Within DFT (r2SCAN), Ho2NiTe2 (#115) is found to have a density of 9.05 g/cm³, an energy above competing phases of 200 meV/atom and a states at Fermi level of 0.42 per eV per atom.
Within DFT (r2SCAN), Sr2BiInO6 (#148) is found to have a density of 6.93 g/cm³, an energy above competing phases of 16 meV/atom and a cohesive energy of 4.65 eV/atom.
Ni4SnGe3 (#11) was studied in DFT (r2SCAN), where its density equals 8.30 g/cm³, its energy above competing phases equals 25 meV/atom, its cohesive energy equals 4.41 eV/atom and its states at Fermi level equals 0.37 per eV per atom.
Within r2SCAN+rVV10, CsNiRu2As3 (Immm) is found to have a density of 6.02 g/cm³, a cohesive energy of 4.48 eV/atom and a states at Fermi level of 0.287 per eV per atom.
Within r2SCAN+rVV10, hafnium nitride chloride (HfNCl) (#166) is found to have a density of 7.46 g/cm³, an energy above competing phases of -159 meV/atom and a cohesive energy of 6.46 eV/atom.
Within DFT-PBE, AgCd3Te4 (#215) is found to have a density of 5.65 g/cm³, an energy above competing phases of 50 meV/atom, a cohesive energy of 2.11 eV/atom and a states at Fermi level of 0.56 per eV per atom.
Within DFT (r2SCAN), Na9Li19Si7O28 (#1) is found to have a density of 2.48 g/cm³, an energy above competing phases of 49 meV/atom and a cohesive energy of 4.85 eV/atom.
CuBe3Al2 (R-3m) was studied in DFT (r2SCAN), where its density equals 3.70 g/cm³, its energy above competing phases equals 39 meV/atom, its cohesive energy equals 3.81 eV/atom and its states at Fermi level equals 0.22 per eV per atom.